Calculated properties

crystal  symmetry  case  functional  remark  result
ferroelectric orthorhombic hafnium(IV) oxide  -  defect pair of a Mg-on-Hf substitution and an Y-on-Hf substitution, in its lowest form at each charge  DD-r2SCAN  not checked against measurements  relaxation volume (charge -1, Fermi level at the valence band top) 7.4 Å³; relaxation volume (charge -1, Fermi level at the conduction band bottom) 5.6 Å³; slope of the formation energy with tensile biaxial strain in the (001) plane (charge -1, Fermi level at the valence band top) -54 meV/%; slope of the formation energy with tensile strain under uniaxial stress along [100] (charge -1, Fermi level at the valence band top) 71 meV/%
4H-carborundum  -  defect pair of a B-on-C substitution and a Si antisite on the C site, in its lowest form at each charge  r2SCAN  not checked against measurements  relaxation volume (charge 0) 19.5 Å³; slope of the formation energy with tensile biaxial strain in the (001) plane (charge 0) -440 meV/%; slope of the formation energy with tensile strain under uniaxial stress along [100] (charge 0, minimum over orientations) -225 meV/%; slope of the formation energy with tensile strain under uniaxial stress along [100] (charge 0, maximum over orientations) -87 meV/%
MgO  Fm-3m  B on Mg's site next to Li on Mg's site, in its lowest form at each charge  HSEsol  not checked against measurements  relaxation volume (charge 0) 0.2 Å³; slope of the formation energy with tensile biaxial strain in the (001) plane (charge 0, minimum over orientations) -15 meV/%; slope of the formation energy with tensile biaxial strain in the (001) plane (charge 0, maximum over orientations) 20 meV/%; slope of the formation energy with tensile strain under uniaxial stress along [110] (charge 0, minimum over orientations) -31 meV/%; slope of the formation energy with tensile strain under uniaxial stress along [110] (charge 0, maximum over orientations) 39 meV/%
beta-trisilicon tetranitride  P6_3/m  defect pair of an Al-on-Si substitution and a Mg-on-Si substitution, in its lowest form at each charge  r2SCAN  the pair may not be bound; not checked against measurements  relaxation volume (charge -2, Fermi level at the valence band top) 14.8 Å³; relaxation volume (charge -2, Fermi level at the conduction band bottom) 10.1 Å³
diamond cubic elemental silicon  Fd-3m  defect pair of Sb on a lattice site and an interstitial N atom, in its lowest form at each charge  r2SCAN  -  relaxation volume (charge +1, Fermi level at the valence band top) 17.6 Å³; relaxation volume (charge +1, Fermi level at the conduction band bottom) 14.7 Å³; slope of the formation energy with tensile biaxial strain in the (001) plane (charge +1, Fermi level at the valence band top, minimum over orientations) -215 meV/%; slope of the formation energy with tensile biaxial strain in the (001) plane (charge +1, Fermi level at the valence band top, maximum over orientations) 26 meV/%; slope of the formation energy with tensile strain under uniaxial stress along [110] (charge +1, Fermi level at the valence band top, minimum over orientations) -108 meV/%; slope of the formation energy with tensile strain under uniaxial stress along [110] (charge +1, Fermi level at the valence band top, maximum over orientations) 68 meV/%
alpha-quartz silicon(IV) oxide  -  defect pair of a S-on-O substitution and a S-on-O substitution, in its lowest form at each charge  r2SCAN  depends on the cell's size; not checked against measurements  relaxation volume (charge +2, Fermi level at the valence band top) 16.9 Å³; relaxation volume (charge +2, Fermi level at the conduction band bottom) 46.7 Å³; slope of the formation energy with tensile biaxial strain in the (001) plane (charge +2, Fermi level at the valence band top) -113 meV/%; slope of the formation energy with tensile strain under uniaxial stress along [100] (charge +2, Fermi level at the valence band top, minimum over orientations) -54 meV/%; slope of the formation energy with tensile strain under uniaxial stress along [100] (charge +2, Fermi level at the valence band top, maximum over orientations) -33 meV/%
hafnon (hafnium(IV) silicate)  -  defect pair of a S-on-O substitution and a vacant O site, in the lowest form on its migration path  HSE06  not checked against measurements  relaxation volume (charge +2, Fermi level at the valence band top) 9.7 Å³; relaxation volume (charge +2, Fermi level at the conduction band bottom) 17.6 Å³
monoclinic ZrO2  P21/c  C on O's site next to Ta on Zr's site, in its lowest form at each charge  HSE06  not checked against measurements  relaxation volume (charge -1, Fermi level at the valence band top) 1.0 Å³; relaxation volume (charge -1, Fermi level at the conduction band bottom) 1.6 Å³; slope of the formation energy with tensile biaxial strain in the (001) plane (charge -1, Fermi level at the valence band top) -27 meV/%; slope of the formation energy with tensile strain under uniaxial stress along [100] (charge -1, Fermi level at the valence band top) -42 meV/%
α-aluminum(III) oxide  -  defect pair of a La-on-Al substitution and the O self-interstitial, in its lowest form at each charge  HSE06  not checked against measurements  relaxation volume (charge 0) 26.6 Å³; slope of the formation energy with tensile biaxial strain in the (001) plane (charge 0) -872 meV/%; slope of the formation energy with tensile strain under uniaxial stress along [100] (charge 0, minimum over orientations) -356 meV/%; slope of the formation energy with tensile strain under uniaxial stress along [100] (charge 0, maximum over orientations) -254 meV/%
wurtzite GaN  P63mc  Li on Ga's site next to interstitial Be, in its lowest form at each charge  HSEsol  not checked against measurements  relaxation volume (charge +1, Fermi level at the valence band top) 2.2 Å³; relaxation volume (charge +1, Fermi level at the conduction band bottom) 8.1 Å³; slope of the formation energy with tensile biaxial strain in the (001) plane (charge +1, Fermi level at the valence band top) -75 meV/%; slope of the formation energy with tensile strain under uniaxial stress along [100] (charge +1, Fermi level at the valence band top, minimum over orientations) -43 meV/%; slope of the formation energy with tensile strain under uniaxial stress along [100] (charge +1, Fermi level at the valence band top, maximum over orientations) 11 meV/%
zinc-blende indium monophosphide  -  defect pair of a Mg-on-In substitution and an O-on-P substitution, in its lowest form at each charge  r2SCAN  -  relaxation volume (charge 0) -26.7 Å³; slope of the formation energy with tensile biaxial strain in the (001) plane (charge 0) 103 meV/%; slope of the formation energy with tensile strain under uniaxial stress along [110] (charge 0, minimum over orientations) 51 meV/%; slope of the formation energy with tensile strain under uniaxial stress along [110] (charge 0, maximum over orientations) 52 meV/%
wurtzite aluminium nitride  P6_3mc  defect pair of a Hf-on-Al substitution and a Si-on-Al substitution, in its lowest form at each charge  DD-r2SCAN  not checked against measurements  relaxation volume (charge -1, Fermi level at the valence band top) 12.3 Å³; relaxation volume (charge -1, Fermi level at the conduction band bottom) 5.2 Å³; slope of the formation energy with tensile biaxial strain in the (001) plane (charge -1, Fermi level at the valence band top) -305 meV/%; slope of the formation energy with tensile strain under uniaxial stress along [100] (charge -1, Fermi level at the valence band top, minimum over orientations) -117 meV/%; slope of the formation energy with tensile strain under uniaxial stress along [100] (charge -1, Fermi level at the valence band top, maximum over orientations) -104 meV/%